free-standing (001) slab of polar orthorhombic (Pca21) ZrO₂ with 3 cation layers, polar along c, F⁻ addition (positive face) paired with O-to-F exchange (negative face), 1 of each per cell, in-plane area 27 Å² by HSE06 on r²SCAN+rVV10 geometries (remark: not checked against measurements) => surface energy (mean of both faces, relative to the crystal and free HF and H2O at 0 K) 0.93 J/m², energy relative to the bulk monoclinic (P21/c) phase and free HF and H2O at 0 K 579.5 meV per cation, energy of the crystal that it was cut from relative to the bulk monoclinic (P21/c) phase 62.7 meV per cation, vacuum level at the polarization's positive face minus that at its negative face -1.43 eV
unsupported 6-cation-layer Hf₀.₅Zr₀.₅O₂ (110) slab cleaved from the tetragonal P42/nmc phase, orientation given in the axes of a 3.6 × 3.6 × 5.2 Å cell, Hf planes alternating with Zr planes, both faces clean by r²SCAN on r²SCAN+rVV10 geometries (remark: not checked against measurements; it may have no barrier to the lower form; only metastable) => surface energy (mean of both faces) 1.92 J/m², energy relative to the bulk monoclinic (P21/c) phase 637.9 meV per cation, magnitude of the difference between its faces' vacuum levels 0.01 eV
freestanding (100)-oriented antipolar Pbca HfO₂ thin film with a thickness of 6 cation layers, indices for (a, b, c) = (10.0, 5.2, 5.0) Å, 2 HCl(ads) per 26 Å² on each side by HSE06 on r²SCAN+rVV10 geometries (remark: not checked against measurements) => surface energy (mean of both faces, relative to the crystal and free HCl at 0 K) -0.10 J/m², energy relative to the bulk monoclinic (P21/c) phase and free HCl at 0 K 29.1 meV per cation, energy of the crystal that it was cut from relative to the bulk monoclinic (P21/c) phase 57.8 meV per cation, energy change from the bare film (per HCl taken up, negative if favorable) -1.687 eV